Calculated properties

| Crystal | Space group | Functional | Result |
|---|---|---|---|
| NiCa₂ | C2/m, No. 12 | r2SCAN+rVV10 | exfoliation energy 60.8 meV/Å²; exfoliation energy 239 meV/atom; layer states at Fermi level 0.47 per eV per atom; layer work function 2.99 eV; layer net moment 0.11 μB per formula unit |
| CoW2Cl10 | Cc | r2SCAN+U+rVV10 | exfoliation energy 12.3 meV/Å²; exfoliation energy 52 meV/atom; exfoliation energy from a better stacking 12.9 meV/Å²; layer step in vacuum level 0.02 eV |
| titanium dibromide (TiBr₂) | P-3m1, No. 164 | r2SCAN+U+rVV10 | exfoliation energy 12.8 meV/Å²; exfoliation energy 56 meV/atom; layer ionisation energy 5.31 eV; layer electron affinity 3.15 eV |
| tantalum ditelluride (TaTe₂) | Pnma, No. 62 | r2SCAN+rVV10 | exfoliation energy 32.2 meV/Å²; exfoliation energy 128 meV/atom; layer states at Fermi level 0.56 per eV per atom; layer work function 5.01 eV; layer thickness between outermost nuclei 4.08 Å |
| FeSb₂F₁₂ | P-1, No. 2 | r2SCAN+U+rVV10 | exfoliation energy 18.0 meV/Å²; exfoliation energy 29 meV/atom; layer ionisation energy 8.07 eV; layer electron affinity 5.55 eV |
| VAgI₄ | C2/m, No. 12 | r2SCAN+U+rVV10 | exfoliation energy 14.6 meV/Å²; exfoliation energy 73 meV/atom; exfoliation energy from a better stacking 14.9 meV/Å²; layer states at Fermi level 0.67 per eV per atom; layer work function 5.86 eV |
| PaSbS4 | C2/m | r2SCAN+rVV10 | exfoliation energy 15.3 meV/Å²; exfoliation energy 70 meV/atom; exfoliation energy from a better stacking 15.8 meV/Å² |
| As₂Te₂Se | R-3m, No. 166 | r2SCAN+rVV10 | exfoliation energy 21.0 meV/Å²; exfoliation energy 57 meV/atom; layer ionisation energy 5.03 eV |
| AlGeTe₃ | Cmc2₁, No. 36 | r2SCAN+rVV10 | exfoliation energy 17.4 meV/Å²; exfoliation energy 49 meV/atom; layer states at Fermi level 0.49 per eV per atom; layer work function 5.26 eV; layer thickness between outermost nuclei 8.03 Å |
| nickel dioxide (NiO₂) | P-3m1, No. 164 | r2SCAN+U+rVV10 | exfoliation energy 22.1 meV/Å²; exfoliation energy 49 meV/atom; layer ionisation energy 9.14 eV; layer electron affinity 6.96 eV |
| NpSnBr6 | C2/m | r2SCAN+rVV10 | exfoliation energy 12.1 meV/Å²; exfoliation energy 73 meV/atom; layer ionisation energy 6.61 eV |
| CuPdSrBa | R3m, No. 160 | r2SCAN+rVV10 | exfoliation energy 40.7 meV/Å²; exfoliation energy 172 meV/atom; layer states at Fermi level 1.02 per eV per atom; layer step in vacuum level 0.08 eV; layer thickness between outermost nuclei 3.91 Å |
| NiBaSi | P4/nmm, No. 129 | r2SCAN+rVV10 | exfoliation energy 40.8 meV/Å²; exfoliation energy 109 meV/atom; layer states at Fermi level 0.99 per eV per atom; layer work function 2.55 eV; layer thickness between outermost nuclei 5.44 Å |
| BiN₃O₉ | P2₁/c, No. 14 | r2SCAN+rVV10 | exfoliation energy 14.6 meV/Å²; exfoliation energy 17 meV/atom; layer ionisation energy 8.69 eV |
| BiGdI₆ | C2, No. 5 | r2SCAN+rVV10 | exfoliation energy 11.2 meV/Å²; exfoliation energy 69 meV/atom; exfoliation energy from a better stacking 11.5 meV/Å² |
| Ti₃TeCl₇ | P3m1, No. 156 | r2SCAN+U+rVV10 | exfoliation energy 10.0 meV/Å²; exfoliation energy 41 meV/atom; exfoliation energy from a better stacking 10.6 meV/Å² |
| hafnium trisulfide (HfS₃) | Cmcm, No. 63 | r2SCAN+rVV10 | exfoliation energy 17.6 meV/Å²; exfoliation energy 40 meV/atom; exfoliation energy from a better stacking 20.9 meV/Å² |
| Hf₃ScSe₈ | C2/m, No. 12 | r2SCAN+rVV10 | exfoliation energy 18.2 meV/Å²; exfoliation energy 74 meV/atom; exfoliation energy from a better stacking 21.0 meV/Å²; layer states at Fermi level 0.22 per eV per atom; layer work function 6.49 eV |
| C6H8AgBrN2 | P21/c | r2SCAN+rVV10 | exfoliation energy 19.3 meV/Å²; exfoliation energy 33 meV/atom; exfoliation energy without relaxing the layer 24.0 meV/Å²; layer ionisation energy 5.08 eV; layer electron affinity 1.99 eV |
| C₁₈H₁₀FeN₆Pd | Pnnm, No. 58 | r2SCAN+rVV10 | exfoliation energy 25.3 meV/Å²; exfoliation energy 35 meV/atom; layer ionisation energy 3.92 eV; layer electron affinity 1.99 eV |
| TlBrF₂ | C2/m, No. 12 | r2SCAN+rVV10 | exfoliation energy 10.8 meV/Å²; exfoliation energy 44 meV/atom; layer ionisation energy 8.52 eV |
| ZrHTeI | R3m, No. 160 | r2SCAN+rVV10 | exfoliation energy 21.5 meV/Å²; exfoliation energy 66 meV/atom; layer step in vacuum level 1.24 eV; layer thickness between outermost nuclei 4.03 Å |
| Mn₂Te₂Se | R-3m, No. 166 | r2SCAN+rVV10 | exfoliation energy 21.4 meV/Å²; exfoliation energy 54 meV/atom; exfoliation energy from a better stacking 22.4 meV/Å²; layer states at Fermi level 0.31 per eV per atom; layer work function 5.17 eV |
| Mn2VSe3 | P21/m | r2SCAN+rVV10 | exfoliation energy 20.1 meV/Å²; exfoliation energy 72 meV/atom; layer states at Fermi level 0.22 per eV per atom; layer work function 5.37 eV; layer thickness between outermost nuclei 3.72 Å |